Computed values

Crystal, System, Theory, Remark, C_Q(¹⁷O) [MHz]
non-crystalline InGaZnO4, "O atom (bonded to 1 In, 1 Ga and 1 Zn at 1.83 to 2.07 Å), defect-free, quenched sample 4", LAK on r²SCAN geometries, such values missed their lab check; a learned potential made the glass, 4.31